Y2Co3Al9 [Cmcm] was studied in r2SCAN, where its formation energy equals -0.5 eV/atom. MgIn2Se2S2 [R-3m] (temperature: 300, grain: 50, mass of: S, mass: 79.0) was studied in Boltzmann equation in r2SCAN+rVV10, with S's mass set to 79, where its share of the lattice thermal conductivity that is tunnelling between modes at 300 K by the Boltzmann equation in r2SCAN, with one element's mass changed equals 1.79 %, its share of the heat-carrying phonons' scattering that is by four-phonon collisions at 300 K by the Boltzmann equation in r2SCAN, with one element's mass changed equals 12.0 %, its free path beyond which half of the heat is carried at 300 K by the Boltzmann equation in r2SCAN, with one element's mass changed equals 47.0 nm, its lattice thermal conductivity along a at 300 K by the Boltzmann equation in r2SCAN, with one element's mass changed equals 8.94 W/(m K), its lattice thermal conductivity along b at 300 K by the Boltzmann equation in r2SCAN, with one element's mass changed equals 8.94 W/(m K) and its lattice thermal conductivity along c at 300 K by the Boltzmann equation in r2SCAN, with one element's mass changed equals 1.43 W/(m K). Within r2SCAN+rVV10 with independent particles and HSE06's gap, at long wavelengths, CuZn3InS5 [P1] is found to have a long-wave birefringence by independent particles of 0.032 and a long-wave refractive index by independent particles of 2.40. γ-In2Se3 [P61] was studied in HSE06, where its theoretical least direct gap equals 1.98 eV. Experiment gives it a band gap of 2.0 eV (γ, approximate).